Simulation summary

- Mg2Sb2O7 [Fd-3m, no. 227]: HSE calculated bandgap 3.13 eV
- Ga2Ni2Cr [Cmcm, no. 63]: r²SCAN magnetization M 0.00 μB per atom
- BaSc2Se4O12 [P-1, no. 2]: r²SCAN+rVV10 bulk modulus B_0 47 GPa
- Mg2OF2 [R-3m, no. 166]: r²SCAN+rVV10 average volume per atom 10.6 Å3/atom
- V3Te2Se [Pbcm, no. 57]: r²SCAN+rVV10 calculated bandgap 0.98 eV
- VInO3 [P-1, no. 2]: r²SCAN+U average volume per atom 11.8 Å3/atom
- Co2O5As [C2/c, no. 15]: HSE calculated bandgap 2.28 eV
- CoLa4C3 [Pm-3m, no. 221]: r²SCAN ρ 6.55 g/cm^3, formation energy ΔE_cp relative to the most competing phases 536 meV per atom, cohesive energy E_c 5.12 eV per atom, N(E_F) 0.57 per eV per atom